Calculated properties

Crystal	Space group	System	Functional	Remark	Result
ordered InCl0.5I0.5	Amm2, No. 38	-	LDA	without LO-TO splitting	highest phonon wavenumber at q = 0 (without LO–TO splitting) 128 cm⁻¹
ordered Mg0.5Cd0.5S0.5Te0.5	R3m, No. 160	biaxially strained by -1% in the (11-20) plane	PBE	-	lowest optical phonon frequency at Γ (imaginary shown as negative) 50.41 cm⁻¹